First-principles data

F/Si(100) at a coverage of 6.8 nm⁻² (substrate initially bare with p(2×2) buckled dimers), recoil ejection of SiF from the surface, SiF group with 3 Si–Si bonds to the solid and its Si at 1.51 Å below the outermost atom, launched as a whole with 8.498 eV along the outward normal, 1.18 nm² surface cell, T = 0 K, single trajectory
functional: r2SCAN molecular dynamics
maximum pull-back force F$_{max}$(SiF): 4.68 eV/Å
outward normal displacement Δz of SiF at the force maximum: 1.19 Å
angle of departure from the surface normal as the recoiling SiF comes clear: 26 °
lateral kinetic energy of SiF as it clears the surface: 0.18 eV
rotational and vibrational kinetic energy of SiF on leaving the surface: 0.13 eV
E$_{kin}$ of the slab at the instant the ejected SiF clears the surface: 0.81 eV